Calculated properties

* hafnium oxide in Pca2_1, point defect La_Hf, spin-3/2 center with charge +2 and roughly C1 symmetry: DD-PBE0 on HSE06 geometries (remark: a lower, rearranged state exists; the ground state is unsure; the defect's images may have set the spin's place; the electron may be partly the host's own) spin population summed over all Hf atoms -0.09 electrons, spin population summed over all La atoms 0.04 electrons, spin population summed over all O atoms 3.05 electrons
* hafnon (hafnium silicate), (Ti_Hf + Y_Hf) complex, spin-1/2 center with charge 0 and roughly C1 symmetry: r2SCAN on HSE06 geometries spin population summed over all Hf atoms 0.00 electrons, spin population summed over all O atoms 1.03 electrons, spin population summed over all Si atoms -0.01 electrons, spin population summed over all Ti atoms -0.02 electrons, spin population summed over all Y atoms 0.00 electrons
* HZO in Pc, (Ta_Hf + V_O) complex, polar orthorhombic phase, alternating Hf/Zr (001) layers, charge state 0, S = 1/2, O site coordinated by 2 Hf and 2 Zr (average distance 2.19 Å), approximately C1 symmetry: r2SCAN on HSE06 geometries spin population summed over all Hf atoms 0.05 electrons, spin population summed over all O atoms 0.25 electrons, spin population summed over all Ta atoms 0.54 electrons, spin population summed over all Zr atoms 0.16 electrons